Computed values

compound  symmetry  system  theory  remark  result
β-tellurium(VI) oxide  -  -4.5% biaxial strain in the (11-20) plane  DFT-HSE06  -  calculated smallest direct gap 3.524 eV
SrCoRuGe2  I-4m2, #119  -  DFT-r2SCAN  -  density of states within about 0.2 eV of the Fermi level 0.491 states/eV per atom; Drude plasma energy (mean over directions) 3.382 eV; Drude plasma energy (in the basal plane) 2.846 eV; Drude plasma energy (along c) 4.257 eV; resistivity times mean free path, ρλ (mean over directions) 18.30 10⁻¹⁶ Ω m²; resistivity times mean free path, ρλ (in the basal plane) 23.44 10⁻¹⁶ Ω m²
HgAu5Cu2  I4/mmm, #139  -  DFT-r2SCAN  -  formation energy 0.02 eV per atom
BaCa3Pd  Pm-3m, #221  -  DFT-HSE06  doubtful: it includes the strain energy of another functional's geometry  formation energy -0.35 eV per atom
Ca3Sb2S4Te2  R-3m  +0.75% biaxial strain in the (0001) plane  HSE06+D3(BJ)  -  calculated band gap 1.31 eV
W3Se4Te2  P-3m1  -  vdW-DF2  -  calculated band gap 0.00 eV
ZnMoN2  P63/mmc, #194  -  AM05  -  volume 9.6 Å³ per atom
ordered ZrTa0.5Nb0.5Ge  P-4m2, #115  -  MS1  -  volume 18.4 Å³ per atom